{"formula": "zinc-blende cadmium sulfide", "sg": "F4̄3m", "case": "hydrogen on the sulfur site (H_S)", "xc": "HSE06 hybrid DFT", "nearest-neighbour H–Cd distance, charge state +1 [Å]": 1.96, "magnitude of the H displacement from its lattice site for defect charge +1 [Å]": 0.71}